Computed values

At the r2SCAN level, Sc3MgAl [Cmcm] shows a net magnetization of 0.10 T and a P(EF) of -1 %.
According to r²SCAN+U, KIn2PuBr6 [R3] has a net magnetization of 0.15 T.